Simulation summary

PBEsol run on ceria (CeO2) in Fm-3m, (110) surface, 9.5 Å film finished: electron affinity = 3.28 eV [lab value: CeO2 (Fm-3m): electron affinity 4 eV (from conduction band minimum versus vacuum)]
PBEsol run on AuSnBi2 in Pmmn, No. 59 finished: volume = 28.0 Å³ per atom
r2SCAN run on Rh3CuZn2(010) surface in Cmmm, No. 65, 18.9 Å thin film finished: work function = 4.94 eV
r2SCAN run on CrMnRuSb in F-43m, (110) surface, 6.5 Å film (remark: doubtful: it includes the strain energy of another functional's geometry) finished: surface energy = 0.89 J/m²
LDA run on BiSbTe3 in Pmn21, No. 31, free-standing 2D crystal, 1 ML finished: mean electron mass = 0.11 electron masses
PBEsol run on Ti6CoNi2Pd3 in Cmmm, No. 65 finished: calculated band gap = 0.00 eV
PBEsol run on RbLaSe2(11-20) surface in R-3m, No. 166, 8.8 Å thin film finished: surface energy = 0.57 J/m²
BEEF-vdW run on ordered Mg2Si0.25Ge0.75 in Pm-3m, No. 221 finished: calculated widest gap near the Fermi level = 0.252 eV, calculated gap between filled and empty levels = 0.252 eV